{"formula": "In3Al2NAs4", "sg": "Imm2", "case": "in the unit cell of In3Al2NP4", "xc": "r2SCAN", "mean density of states in a window of roughly ±0.2 eV centred on E_F [states/eV per atom]": 0.014}
{"formula": "BaRhSnGe2", "sg": "I4mm", "case": "in the unit cell of BaNiSnGe2", "xc": "BEEF-vdW", "mean density of states in a window of roughly ±0.2 eV centred on E_F [states/eV per atom]": 0.378}